Sc3BiTe2 (scandium bismuth telluride) (I4/mmm, No. 139) by PET-OMAD-S (machine-learned potential) => polycrystalline shear modulus in the Voigt-Reuss-Hill approximation 36.58 GPa, aggregate Young's modulus Y (VRH) 93.65 GPa, C11 115.1 GPa, C12 76.38 GPa, C13 19.69 GPa, C33 176.6 GPa
Cs2ZnSnTeSe3 (Cm, No. 8) by HSE => ΔHf -0.89 eV per atom